DFT results

Task: estimate the rev-vdW-DF2//r2SCAN+rVV10 result for the removal of one surface atom as GeF(g) on Ge(100)-(2×1), with one H on each dimer atom, after replacing 4.7 H per nm² by F (1.28 nm² cell) (remark: not checked against measurements; an upper bound).
Answer: E_removal (easiest site found, any ligands from the surface) 3.61 eV

Task: estimate the HSE06//r2SCAN+rVV10 result for the removal of one surface atom as SrF2(g) on HF-covered tetragonal SrTiO3(001), SrO-terminated, at 14.9 HF per nm², starting from the bare surface (1.21 nm² surface cell) (remark: not checked against measurements; a rebuilt layer, which a real surface needn't reach; an upper bound).
Answer: E_removal (easiest site found, any ligands from the surface) 3.90 eV

Task: estimate the HSE06//r2SCAN+rVV10 result for the removal of one surface atom as CI4(g) on H-capped 4H-SiC(0001) with 6.1 H per nm² swapped for I (one H on every top Si before exchange) (0.98 nm² surface cell) (remark: not checked against measurements; an upper bound; on the hexagonally stacked one of this polytype's two terraces).
Answer: E_removal (easiest site found, any ligands from the surface) 11.49 eV